Simulation summary

crystal & functional & remark & result \\
\hline
a-Ge$_{0.7}$Si$_{0.3}$O$_2$ gate dielectric on GaN & r²SCAN with hybrid band edges & a learned potential made the glass; this method failed a lab check: barrier for electrons & electron barrier 1.625 eV \\
La0.5Bi0.5LuO3/BaZr0.5Sn0.5O3 on LaLuO3(001) & a dielectric-dependent hybrid+SOC & - & hole barrier from the first layer into the second 1.156 eV; calculated first layer's gap 3.992 eV; calculated second layer's gap 6.369 eV \\
P63/mmc Sr(0001) on P63/mmc Ti2AlC(0001) & r²SCAN+rVV10 & - & work of separation 2.01 J/m²; shortest distance across 3.11 Å; contact potential -1.91 eV \\
Pmn21 Cu2HgSiSe4(010) on P63/mmc BaAgP(0001) & r²SCAN+rVV10 & - & work of separation 0.68 J/m²; shortest distance across 3.12 Å; interface dipole 3.14 eV \\